First-principles data

Sc2O2Se in I4/mmm, at 15 GPa by DFT (PBE) -> electron effective mass m* 3.78 m₀